DFT results

polar orthorhombic (Pca21) ZrO2 with Mg on 3.12% of the cation sites and compensating vacancies on 1.56% of the O sites ((001) film at +1% biaxial strain, one quasi-random Zr31MgO63 cell, single domain, axis 1 the long one and 3 along the polarization as counted from fluorite) was studied in DFT-r2SCAN (remark: not checked against measurements), where its elastic modulus C44 equals 77 GPa, its elastic modulus C55 equals 65 GPa and its elastic modulus C66 equals 99 GPa.

Within rev-vdW-DF2, the elementary step CH2CHCCH2* + O* → CH2CCHCH* + OH* on Ru(10-15) (remark: not checked against measurements) is found to have a ΔE_rxn (species adsorbed separately) of 0.04 eV.

Within ωB97M-V//ωB97X-D3(BJ), the gas-phase dissociation Sn(NEtMe)3 → Sn(NEtMe)2 + NEtMe (remark: not checked against measurements) is found to have a bond dissociation energy (BDE) at 0 K of 0.75 eV.

gas-phase silyl group transfer between Ta(CH3)3Cl2 and SiH4 producing Ta(SiH3)(CH3)2Cl2 and CH4 was studied in ωB97X-D3(BJ), where its distance between the newly bonded Ta and Si atoms in the first product equals 2.62 Å, its MBO of the newly formed Ta–Si bond in product 1 equals 1.01, its charge on Ta in the first product from Hirshfeld population analysis equals 0.57 e, its r_H–C (new bond in product 2) equals 1.10 Å and its MBO of the newly formed H–C bond in product 2 equals 1.00.

gas-phase HI activation by RhCl(CO)2 through oxidative addition to yield RhHClI(CO)2 was studied in transition-state theory with Eckart tunneling on PW6B95-D3(BJ)//ωB97X-D3(BJ) (remark: the same calculation in ωB97M-V missed its lab check on rates; in ωB97M-V at 300 °C it's limited by collisions, so only an upper bound; overstated, as the saddle lies below the reactants; may be far slower at low pressure), where its log10(k∞/cm³ molecule⁻¹ s⁻¹) at 100 °C equals -9.6, its log10(k∞/cm³ molecule⁻¹ s⁻¹) at 200 °C equals -9.6, its log10(k∞/cm³ molecule⁻¹ s⁻¹) at 300 °C equals -9.6 and its log10(k∞/cm³ molecule⁻¹ s⁻¹) at 400 °C equals -9.7.

A vacancy of O next to a vacancy of Zn in InGaZnO4 (space group P2/m) (with its cations ordered, in its lowest form at each charge) was studied in DD-r2SCAN (remark: the supercell may bias an open shell's anisotropy; not checked against measurements), where its ∂E^f/∂ε_biax, (001) plane, tensile ε > 0, q = +1, EF = VBM equals -116 meV/% and its strain derivative of the defect formation energy under uniaxial tension along [100], charge state +1, Fermi level at the VBM equals -78 meV/%.

Octylphosphonic acid adsorbed on bare (110) face of molybdenum (1.54 nm² surface unit cell) was studied in transition-state theory on r2SCAN+rVV10 (remark: crowded by its periodic images), where its activation energy of non-dissociative desorption at 250 °C (Arrhenius) equals 2.54 eV, its log10 of the frequency factor for molecular desorption in s⁻¹ at 250 °C equals 20.6, its decadic logarithm of the molecular desorption rate constant in s⁻¹ at 150 °C equals -9.6, its decadic logarithm of the molecular desorption rate constant in s⁻¹ at 250 °C equals -3.8, its decadic logarithm of the molecular desorption rate constant in s⁻¹ at 350 °C equals 0.1 and its decadic logarithm of the molecular desorption rate constant in s⁻¹ at 450 °C equals 2.9.

Within DFT-r2SCAN, self-diffusion of Ag along the fcc Ag Σ5 (210)[001] symmetric tilt grain boundary (remark: this method missed its lab check) is found to have a vacancy formation energy of Ag of 0.24 eV and an Ag self-interstitial formation energy of 0.31 eV.